Computed values

PbLi2Sn [Fm-3m], (110) surface, 9.9 Å film; r2SCAN+D3(BJ) (remark: doubtful: it includes the strain energy of another functional's geometry); surface energy: 0.60 J/m2
Ga$_2$AlAs$_3$ (100) surface [Imm2], 4.1 Å film; GGA-PBE; surface energy: 0.49 J/m2
zinc-blende AlN (110) surface, 7.7 Å film; r²SCAN (remark: doubtful: it includes the strain energy of another functional's geometry); surface energy: 2.53 J/m2
beta-AlNi (110) surface, 22.5 Å film; GGA-PBE; surface energy: 1.56 J/m2
sphalerite-type CdSe (110) surface, 10.8 Å film; bond-order (force field); surface energy: 0.75 J/m2
β-NaFeO2-type ZnGeN$_2$ (100) surface, 13.6 Å film; MACE-MPA-0+D3(BJ) (machine-learned potential); surface energy: 1.90 J/m2
TiV$_4$Si$_3$ (101) surface [I4/mcm], 6.3 Å film; GGA-PBE; surface energy: 2.09 J/m2
Ni2B [I4/mcm], (101) surface, 6.5 Å film; MACE-MPA-0 (machine-learned potential); surface energy: 2.74 J/m2
AgCuSn (001) surface [I4/mmm], 12.8 Å film; SevenNet-0 (machine-learned potential); surface energy: 0.32 J/m2
CoNiAs$_2$ (001) surface [Pnnm], 3.6 Å film; PET-OMat-S (machine-learned potential); surface energy: 0.54 J/m2
ordered Mg$_{0.5}$Zn$_{0.5}$O (110) surface [P4/mmm], 12.6 Å film; GGA-PBE (remark: doubtful: it includes the strain energy of another functional's geometry); surface energy: 0.55 J/m2
Ru$_2$CoAl$_3$ (100) surface [Cmmm], 6.2 Å film; r²SCAN; surface energy: 2.47 J/m2
HfZr$_2$CN$_2$ (10$\bar{1}$0) surface [P$\bar{3}$m1], 5.6 Å film; PET-OMat-S (machine-learned potential); surface energy: 2.53 J/m2
rock-salt RbCl (001) surface [Fm$\bar{3}$m], 9.8 Å film; SevenNet-l3i5 (machine-learned potential); surface energy: 0.11 J/m2
HfZrO4 [Pmmn], (010) surface, 7.2 Å film; GGA-PBEsol (remark: doubtful: it includes the strain energy of another functional's geometry); surface energy: 1.10 J/m2
Ti$_3$Pd$_5$ (110) surface [P4/mmm], 7.0 Å film; r²SCAN (remark: doubtful: it includes the strain energy of another functional's geometry); surface energy: 1.65 J/m2